Calculations on BaSr3Sn4O12 (space group Im-3m) with PBE yield a ΔH_f of -2.03 eV atom⁻¹.

Calculations on Ge2BiSb3Te8 (space group Pm) with rev-vdW-DF2 yield an average interlayer spacing of 13.81 Å.

With HSEsol, we obtain for Cu substituting for Zn in MgZnO2 (space group Pmc21) (1 in 8) (remark: doubtful) a calculated max. energy gap near E_F of 2.996 eV. As measured, Mg0.5Zn0.5O (alloy) has a band gap of 4.5 eV (film).

With PBE, we obtain for RhPb2(101) surface (space group I4/mcm) (6.6 Å thick layer) an E_vac − E_F of 3.95 eV.

Calculations on Sr3Ca4La (space group Im-3m) with r2SCAN yield a ΔH_f of 0.07 eV atom⁻¹.

With PBEsol, we obtain for T′-lanthanum copper oxide(100) surface (10.0 Å thick layer) a D(E) averaged from about 0.2 eV below to about 0.2 eV above E_F of 0.256 states/eV per atom.

With PET-OMat-S (machine-learned potential), we obtain for Y3C2Br (space group P-3m1) (remark: without LO-TO splitting) a highest Γ-point phonon frequency of 514 1/cm.

Calculations on Si3CGe2(100) surface (space group Imm2) (3.6 Å thick layer) with PBEsol yield an electron affinity χ of 4.26 eV.